DFT results

- dissociation of adsorbed SiH$_{3}$CH$_{3}$ into adsorbed CH$_{3}$ and SiH$_{3}$ on the Si-terminated Mo$_{3}$Si(110) surface: RPBE//rev-vdW-DF2 (remark: not checked against measurements) reaction energy (each species adsorbed separately) 0.23 eV
- F on O's site in amorphous In-Zn oxide (In:Zn = 1:2), at an O site originally bonded to Zn at 1.86 Å, Zn at 1.90 Å, Zn at 1.90 Å: HSE06 (remark: a learned potential made the glass; not checked against measurements; one site in one model) transition level below conduction band (+1/-1) -1.19 eV
- amorphous SiO$_{2}$ surface with OH at an areal density of 4.1 nm⁻², N atom (bonded to 2 C and Hf, and to Si of the surface) of intact adsorbed Hf(NEtMe)4, coverage 0.69 × 10¹⁴ cm⁻²: r2SCAN ΔSCF on r2SCAN+rVV10 geometries (remark: its lab check passed, but had no case like this; one small patch, and a learned potential made the glass; the surface is metastable, as it has a lower form; at best metastable, as a reacted form is lower) core-level N 1s binding energy (from the vacuum level of the adsorbate-free surface, calibrated to one measured line) 404.45 eV
- an N dangling bond (backed by two Si) near the interface of SiO2 on Si3N4 (model 2), 1.2 Å into the amorphous Si3N4 from interface 2: HSE06 (remark: one site in one model) net spin moment (charge state -1) 0.00 μB, length of the N atom's shortest bond, to Si (charge state -1) 1.661 Å, intrinsic atomic orbital (IAO) charge of the N atom (charge state -1) -1.16 e
- Σ33 (554)[1-10] symmetric tilt grain boundary in bcc Mo: r2SCAN + Landauer transport (remark: this method missed its lab check; may not be converged) specific resistance 0.828 fΩ m², mean electron reflection probability 50.0 %, Landauer conductance per area 0.6038 ×10¹⁵ S/m²
- antipolar orthorhombic (Pbca) ZrO$_{2}$ doped with 6.25 cat.% B, charge-compensated by oxygen vacancies on 1.56% of the O sites, zero stress, one Zr$_{30}$B$_{2}$O$_{63}$ special quasirandom structure (SQS): r²SCAN (remark: not checked against measurements) shortest edge of the pseudocubic cell 5.078 Å, middle edge of the pseudocubic cell 5.082 Å, longest edge of the pseudocubic cell 5.252 Å
- pristine surface of amorphous InGaZnO$_{4}$, N atom (bonded to 3 C and In) of intact adsorbed (3-dimethylaminopropyl)dimethylindium, coverage 0.86 × 10¹⁴ cm⁻²: HSE06 ΔSCF on r2SCAN+rVV10 geometries (remark: its lab check passed, but had no case like this; one small patch, and a learned potential made the glass; partly dissociated, with a bond stretched by over 18%; at best metastable, as a reacted form is lower) core-level N 1s binding energy (from the vacuum level of the adsorbate-free surface, calibrated to one measured line) 406.77 eV
- amorphous Si3N4 with 4.3 NH2 and 4.3 NH per nm², butanoic acid adsorbed, 1.16 nm² cell: transition-state theory on optB88-vdW//r2SCAN+rVV10 (remark: not checked against measurements; one patch of a glass that a learned potential made; the slab has a lower form) Arrhenius activation energy of molecular desorption (250 °C) 1.11 eV, log10 of the rate constant of molecular desorption in s⁻¹ (150 °C) 4.9, log10 of the rate constant of molecular desorption in s⁻¹ (250 °C) 7.5, log10 of the rate constant of molecular desorption in s⁻¹ (350 °C) 9.2, log10 of the rate constant of molecular desorption in s⁻¹ (450 °C) 10.4
- hexagonal BN, substitutional P on the B site (P$_\text{B}$): HSE06 (remark: the host's gap may be too narrow) transition level above valence band (+2/+1) 1.34 eV, transition level below conduction band (+2/+1) 4.17 eV, transition level above valence band (+1/0) 1.59 eV, transition level below conduction band (+1/0) 3.92 eV
- monoclinic HfO$_{2}$ in P2$_{1}$/c, #14, C–Y defect pair (C$_\text{O}$–Y$_\text{Hf}$), charge +3, at a 3-fold site of O, C1 symmetry, local vibrational mode: the 2nd highest of 2: r²SCAN share of the mode's kinetic energy (on the defect's C) 0.55, share of the mode's kinetic energy (on an O 1.29 Å from the defect's C, the higher in share of 2 such) 0.36, share of the mode's kinetic energy (on an O 1.29 Å from the defect's C, the lower in share of 2 such) 0.09
- ferroelectric LiTaO3 in R3c, interstitial Ru: r²SCAN Bader charge of the Ru atom (defect charge +6) 2.19 e, Bader charge of the Ru atom (defect charge +5) 2.05 e, Bader charge of the Ru atom (defect charge +4) 1.77 e, Bader charge of the Ru atom (defect charge +3) 1.44 e, Bader charge of the Ru atom (defect charge +2) 1.11 e, Bader charge of the Ru atom (defect charge 0) 0.49 e
- Pt in place of one Nb atom in the top plane of the Nb(110) surface: r2SCAN+rVV10 on rescaled rev-vdW-DF2 geometries (remark: the same calculation in rev-vdW-DF2 missed its lab check on pure metals) substitution energy (Pt taken from solid Pt, Nb returned to solid Nb) -1.92 eV, segregation energy (from the like site 4.6 Å deep, negative if this site is favored) 0.19 eV
- cyclo[CH(SiH$_{3}$)CHCHCHCH]* → C5H5* + SiH$_{3}$* on the Si-terminated IrSi(011) surface (b < a < c): RPBE//rev-vdW-DF2 (remark: a much lower path may exist; it probably has a faster way to split) activation barrier from the adsorbed reactant 2.44 eV, energy of the transition state relative to the gas-phase reactant 1.99 eV
- otherwise H-terminated Si$_{0.5}$Ge$_{0.5}$(001)-(2×1), coherently strained to Si (−2.0% strain), reaction SiHCl3(g) → SiHCl2* + Cl* (dissociative adsorption) at the two atoms of one dimer (bare Si and bare Si), lateral cell area of 2.36 nm²: ωB97M-V//r2SCAN+rVV10 (remark: r2SCAN+rVV10 missed its lab check on barriers; one random arrangement of the alloy) activation barrier (from the adsorbed state) 0.28 eV, transition-state energy (relative to the separated reactants) -0.25 eV, reverse barrier 2.33 eV, overall barrier (largest rise from any state to a later one) 0.28 eV
- gas-phase reaction Ru(C2H5)Cp(CO)2 → RuCp(CO)2 + C2H5: PBE0-D3(BJ) (remark: not checked against measurements) reaction enthalpy at 298 K 210.7 kJ/mol, reaction entropy at 298 K and 1 bar 197 J/(mol K)
- gas-phase dissociation Rh(OMe)2⁻ (rearranged) → Rh(OMe) + OCH3⁻: ωB97M-V//ωB97X-D3(BJ) (remark: not checked against measurements) dissociation energy at 0 K 3.21 eV
- neutral O atom interacting with a neutral P atom in vacuum, lowest potential curve found, separated-atom asymptote set to zero: scalar-relativistic r2SCAN (remark: not checked against measurements) interaction energy (0.8 Å apart) 68.21 eV, interaction energy (0.9 Å apart) 34.36 eV, interaction energy (1 Å apart) 14.82 eV, interaction energy (1.1 Å apart) 3.907 eV, interaction energy (1.2 Å apart) -1.937 eV, interaction energy (1.3 Å apart) -4.821 eV
- Al$_{2}$Lu in Fd$\bar{3}$m, #227, chemical (antisite) disorder, chemical long-range order 0.76 on a scale from 0 for random to 1 for ordered: PBEsol density of states at the Fermi level 0.55 states/(eV atom), energy above the perfect crystal 0.146 eV/atom
- Pca2₁ HfO$_{2}$ with 6.25% Y on cation sites and 3.12% F on anion sites, zero stress, one Hf$_{30}$Y$_{2}$O$_{62}$F$_{2}$ special quasirandom structure (SQS): HSE06 (remark: not checked against measurements) mean optical permittivity 4.32
- ($\bar{1}$11)-oriented β-ZrF$_{4}$ surface, ligand transfer F* + BCl3 → Cl* + BFCl2, which hands Cl to a top Zr atom (originally bonded to 6 F), A = 1.80 nm² per surface cell: transition-state theory on ωB97M-V//r2SCAN+rVV10 (remark: r2SCAN+rVV10 missed its lab check on barriers) log10 of the rate of crossing the barrier in s⁻¹ (from the gas at 1 Torr, per free site, 150 °C) 1.3, log10 of the rate of crossing the barrier in s⁻¹ (from the gas at 1 Torr, per free site, 250 °C) 1.3, log10 of the rate of crossing the barrier in s⁻¹ (from the gas at 1 Torr, per free site, 350 °C) 1.3, log10 of the rate constant of crossing the barrier in s⁻¹ (from the adsorbed state, 150 °C) 6.3, log10 of the rate constant of crossing the barrier in s⁻¹ (from the adsorbed state, 250 °C) 7.4, log10 of the rate constant of crossing the barrier in s⁻¹ (from the adsorbed state, 350 °C) 8.1
- excess Si atom in non-crystalline W$_{36}$Si$_{14}$N$_{50}$, relaxed from the largest voids, site-averaged: PBEsol on r2SCAN geometries (remark: the same calculation in r2SCAN missed its lab check; a learned potential made the glass; a lower path may be missing; other atoms move most in some hops; some hops don't start from their lowest state; single hops understate the barrier to diffusion) barrier of the easiest single hop 1.20 eV, solution energy at the easiest hop's saddle (against bulk Si) 0.95 eV
- neutral Zn atom interacting with a neutral Sr atom in vacuum, lowest state identified, spin-unrestricted SCF: scalar-relativistic r2SCAN expectation value of S² (3.25 Å apart) 0.00, expectation value of S² (3.5 Å apart) 0.00
- gaseous YCl2⁺, singlet, cation of: yttrium dichloride: ωB97X-D3(BJ) zero-point energy 0.060 eV
- the reaction cyclo[CH(SiH2)CHCHCHCH]* → cyclo[CH(SiH)CHCHCHCH]* + H* on Ni/Si-terminated NiSi(010) (axes b < a < c): harmonic transition-state theory on optB88-vdW//rev-vdW-DF2 (remark: the same calculation in rev-vdW-DF2 missed its lab check on barriers) log10 of the forward rate constant in s⁻¹ (200 °C) 10.6, log10 of the forward rate constant in s⁻¹ (300 °C) 11.1, log10 of the forward rate constant in s⁻¹ (400 °C) 11.4, log10 of the backward rate constant in s⁻¹ (300 °C, per site at unit coverages) 8.7
- gaseous ZnH(OMe), name: hydrido(methoxo)zinc: PBE0-D3(BJ)//ωB97X-D3(BJ) (remark: not checked against measurements; the ion is at best metastable) adiabatic electron affinity -0.01 eV, anion vertical detachment energy 0.84 eV
- NTi in Fm$\bar{3}$m, #225, freestanding 0.64 nm thick membrane with (100) surface orientation, made, thickness: 3 atomic layers, adsorbate: H (ordered, top side only), coverage: 5.6 atoms/nm²: r²SCAN (remark: this method missed its lab check on elements' work functions; the adsorbed layer is unstable against desorbing as molecules) work function (mean of the top and bottom faces) 4.02 eV
- clean Ir(111) surface, O atom (bonded to 3 Ir of the surface) of reacted RuO4 (split into O3Ru (on Ir) and O (on Ir)), coverage 0.98 × 10¹⁴ cm⁻²: r2SCAN ΔSCF on r2SCAN+rVV10 geometries (remark: its lab check passed, but had no case like this; other products may be lower) core-level O 1s binding energy (from the Fermi level, calibrated to one measured line) 530.16 eV
- 4H-SiC in P63mc, Y on Si's site, in its lowest form at each charge: DD-r2SCAN (remark: the spin is unsure; not checked against measurements) lowest principal value of the elastic dipole (positive if it expands the crystal) (charge +1, Fermi level at the valence band top) 13.6 eV, middle principal value of the elastic dipole (positive if it expands the crystal) (charge +1, Fermi level at the valence band top) 22.8 eV, highest principal value of the elastic dipole (positive if it expands the crystal) (charge +1, Fermi level at the valence band top) 23.6 eV
- Ca-substituted perovskite SrTiO$_{3}$ (6 Ca on Sr sites per 8 formula units), one quasi-random supercell, stress: none, space group: P42mc, pseudocubic axes: a ≤ b ≤ c: PBEsol (remark: the same calculation in r2SCAN+rVV10 missed its lab check; the perovskite cell's tilts and polarity may come from its cation order; the cell is polar, so this may be a frozen ferroelectric's response; omits the quantum motion that keeps real SrTiO3 non-polar) soft-mode frequency along a 81 cm-1, soft-mode frequency along b 81 cm-1, soft-mode frequency along c 98 cm-1, soft-mode share of the ionic permittivity along a 0.62, soft-mode share of the ionic permittivity along b 0.62, soft-mode share of the ionic permittivity along c 0.37
- electron-attachment-induced OH loss from gas-phase MgI(OH) giving MgI⁻: B2GP-PLYP-D3(BJ)//ωB97X-D3(BJ) (remark: not checked against measurements) thermochemical threshold energy at 0 K 2.89 eV
- zircon-type O$_{4}$SiZr, oxygen divacancy (V$_\text{O}$–V$_\text{O}$), charge 0, atom: Si with 2 O at 1.69 Å, 1.5 Å from the defect: r²SCAN (remark: the vacancy's electrons may be shared out unevenly) Bader charge of Si (ground state) 0.93 e, change in the Bader charge of Si (from the perfect crystal) -2.26 e
- CuAu-ordered Ga$_{0.5}$Al$_{0.5}$As in P$\bar{4}$m2, #115, Ar interstitial (Ar$_\text{i}$), ordered phase of the alloy: HSE06 (remark: a lower state may be missing; this method missed its lab check) only stable charge 0.00 e